| Formula | System | Theory | Remark | Result |
|---|---|---|---|---|
| monoclinic HfO₂, space group P21/c, doped with aluminum (6.25% of cation sites) and containing 1.56% compensating oxygen vacancies | clamped to the polar phase's (111) plane at +3% biaxial strain, in its own lowest orientation, one quasi-random Hf30Al2O63 cell | HSE06 on r²SCAN+rVV10 geometries | not checked against measurements | computed electronic band gap (counting any defect levels) 5.6 eV |
| w-AlN:Gd with Gd at 16.7% of cation sites | (0001) film at 0% biaxial strain, one quasi-random Al40Gd8N48 cell, uniform polarization reversal through the layered hexagonal structure | HSE06 on r²SCAN+rVV10 geometries | 4f levels left out | computed electronic band gap (at the transition state) 3.1 eV |
| wurtzite Al0.67Sc0.33N with Ca on 6.25% of the cation sites and compensating vacancies on 2.08% of the N sites | stress-free, one quasi-random Al29Sc16Ca3N47 cell, lowest unconstrained path found for polarization reversal in 48 formula units | HSE06 on r²SCAN+rVV10 geometries | - | computed electronic band gap (at the transition state) 1.9 eV |
| an NbOI2-type monolayer of NbOBr2 | at +4% strain along the halogen-bridged axis with the other axis held, relaxed from a polar start | PBEsol with spin-orbit coupling | not checked against measurements | computed electronic band gap 0.7 eV |
| monoclinic (P21/c) Hf0.5Zr0.5O2 with Dy on 12.5% of the cation sites and compensating vacancies on 3.12% of the O sites | stress-free, one quasi-random Hf14Zr14Dy4O62 cell | DFT (LDA) | not checked against measurements; 4f levels left out | computed electronic band gap (counting any defect levels) 3.6 eV |
| 180° wall between polar domains on the (112̄0) plane of wurtzite ZnO | the armchair inversion boundary, at -1% biaxial strain across the polar axis | r²SCAN+rVV10 | not checked against measurements; small changes of the gap are unreliable | computed electronic band gap (of a single domain, on the supercell's k-mesh) 1.2 eV; computed electronic band gap (with the walls, on the supercell's k-mesh) 1.2 eV; ΔE_v (relative to single domain) 0.04 eV; ΔE_c relative to a single domain 0.04 eV |
| polar orthorhombic (Pca21) HfO2 with Dy on 6.25% of the cation sites and compensating vacancies on 1.56% of the O sites | stress-free, one quasi-random Hf30Dy2O63 cell, uniform polarization reversal with the polar and spacer layers swapping roles | HSE06 on r²SCAN+rVV10 geometries | another path to the same state is lower; 4f levels left out | computed electronic band gap (at the transition state) 5.1 eV |
| antipolar Pbca phase of ZrO₂ with Lu and Ta substituted on 12.5% and 12.5% of the cation sites, respectively | stress-free, one quasi-random Zr24Lu4Ta4O64 cell | DFT (r2SCAN) | not checked against measurements | computed electronic band gap (counting any defect levels) 3.9 eV |
| tetragonal P42/nmc phase of Hf₀.₅Zr₀.₅O₂ with 1.56% of the O sublattice left vacant without charge compensation | clamped to the polar phase's (001) plane at 0% biaxial strain, in its own lowest orientation, one quasi-random Hf16Zr16O63 cell | HSE06 on r²SCAN+rVV10 geometries | not checked against measurements | computed electronic band gap (counting any defect levels) 2.3 eV |
| rutile-phase TiO₂ | (001) film strained 25% of the way to the lattice of MoO2, space group I212121 | DD-PBE0 on r²SCAN+rVV10 geometries | not checked against measurements; its symmetry isn't settled | computed electronic band gap 3.1 eV |
| HfO₂ in the orthorhombic Pbcn structure with 6.25% B on the cation sublattice and 1.56% charge-compensating vacancies on the O sublattice | stress-free, one quasi-random Hf30B2O63 cell | HSE06 on r²SCAN+rVV10 geometries | not checked against measurements | computed electronic band gap (counting any defect levels) 5.6 eV |
| monoclinic (P21/c) HfO2 with Al on 12.5% of the cation sites and compensating vacancies on 3.12% of the O sites, with the dopants filling adjacent cation planes in turn, normal to the polar phase's a axis | stress-free, Hf28Al4O62 cell | HSE06 on r²SCAN+rVV10 geometries | not checked against measurements | computed electronic band gap (counting any defect levels) 5.7 eV |